Simulation summary

barium metatantalate (BaTa₂O₆) [P-31m] by DD-r2SCANH with spin-orbit coupling → computed Eg 7.19 eV; vs experiment: BaTa2O6 (orthorhombic): band gap = 4.1 eV
Cu₂SiSe₃ [Cmc2₁], Hᵢ center by r2SCAN+rVV10, against HSE06's band edges → donor level below the CBM 1.28 eV, defect acceptor level above the valence band edge 0.47 eV, depth of the defect's deepest level from the nearer band edge 0.47 eV
MgNiCrO4 [P4122] by r2SCAN+U → K0 177 GPa
K16Mg15AlTe16SCl15 [P1] by r2SCAN+rVV10 → volume per atom 29.8 Å³ per atom
chalcopyrite CuBSe₂ by HSE06+D3 → volume per atom 16.3 Å³ per atom
ScNi₄Si [P6₃/mmc] by DFT-r2SCAN → modulus of elasticity in shear 78 GPa, E 204 GPa
Nb₉Ga₄C₈ [R-3m] by DFT-r2SCAN → crystallographic density Dx 7.35 g/cm3, decomposition energy ΔEd (compound minus competing phases) 15 meV/atom, atomization energy per atom 6.74 eV per atom, total density of states (TDOS) at EF 0.31 per eV per atom
Mn₃FeCo₄As₂ [I4/mmm] by DFT-r2SCAN → maximum atomic magnetic moment μ_max 3.85 μB, net magnetization 0.00 T, magnitude of the spin polarisation of the Fermi-level density of states 0.00 %, energetic preference for ferromagnetism over the lowest-lying alternative ordering -18 meV per magnetic atom
Nb₅Au₂ [I4/mmm] by DFT-r2SCAN → volume per atom 17.9 Å³ per atom
Nd₇Ni₆In₂Sn [Amm2], (001) facet by DFT-r2SCAN → r²SCAN adsorption energy E_ads of molecularly adsorbed N₂ -1.92 eV
Ca2GeSe4 [Pnma], (100) surface, against: water by r2SCAN+rVV10 (remark: about 0.6 eV less on a face of like energy) → ionization potential (semilocal DFT) 6.65 eV, electron affinity Eea calculated with a semilocal XC functional 4.48 eV
Cs₂HfO₃ [Cmcm] by r2SCAN+rVV10 → computed minimum direct band gap 3.65 eV
K2TiS3 [C2/c] by r2SCAN+rVV10 → enthalpy of formation -1.60 eV per atom
AlGeSbO6 [P42nm] by DD-r2SCANH with spin-orbit coupling → computed Eg 5.30 eV
Sc4TaGe3 [I4/mcm] by DFT-PBEsol → crystallographic density Dx 6.52 g/cm3, decomposition energy ΔEd (compound minus competing phases) 23 meV/atom, total density of states (TDOS) at EF 0.76 per eV per atom
Pd₃Te₂ [I4₁32] by DFT-r2SCAN → crystallographic density Dx 8.79 g/cm3, decomposition energy ΔEd (compound minus competing phases) 181 meV/atom, atomization energy per atom 3.59 eV per atom, total density of states (TDOS) at EF 0.44 per eV per atom; vs experiment: Pd3Te2 (Rh3Te2 type, Cmcm): density = 9.87 g/cm³ (X-ray density, X-ray diffraction)
LiGdHg2Cd12S16 [Cm] by r2SCAN+rVV10 (remark: the magnetic order is undecided) → maximum atomic magnetic moment μ_max 6.97 μB, net magnetization 0.10 T, energetic preference for ferromagnetism over the lowest-lying alternative ordering -1 meV per magnetic atom
NdTa₃O₉ [Pmc2₁] by DFT-r2SCAN (remark: 4f moments left out) → magnetization M 0.00 μB per atom
Zr₂TiPb₂C₂ [R-3m] by DFT-r2SCAN → crystallographic density Dx 8.77 g/cm3, decomposition energy ΔEd (compound minus competing phases) 121 meV/atom, atomization energy per atom 5.90 eV per atom, total density of states (TDOS) at EF 0.34 per eV per atom
MnGe₂O₆ [P4₂/mnm] by DFT-r2SCAN → crystallographic density Dx 5.88 g/cm3, decomposition energy ΔEd (compound minus competing phases) 6 meV/atom, atomization energy per atom 4.99 eV per atom
Ac₂NiN [Cmcm], (010) facet by DFT-r2SCAN → r²SCAN adsorption energy E_ads of molecularly adsorbed CH₄ -0.11 eV
ScRhSe [F-43m] by r2SCAN with spin-orbit coupling → signed inversion gap at the r2SCAN level (positive if normal, negative if inverted) -0.32 eV
Sc₇O₃N₄ [R3m], (01-12) facet by DFT-r2SCAN → surface formation energy 1.06 J/m^2
Ga2SbSe [P-3m1] by r2SCAN+D4 → modulus of elasticity in shear 20 GPa, E 50 GPa